{"formula": "(Zn, Ti) co-doped layered hexagonal GaN with 8.33% Zn and 8.33% Ti on the cation sites, layers held flat", "case": "epitaxially strained to the (0001) plane of the wurtzite phase at 0% biaxial strain, single Ga40Zn4Ti4N48 SQS", "xc": "HSE06 on r²SCAN+rVV10 geometries", "remark": "not checked against measurements", "highest filled level relative to the wurtzite film's (aligned at the anions) [eV]": 0.27, "lowest empty level relative to the wurtzite film's (aligned at the anions) [eV]": 0.42}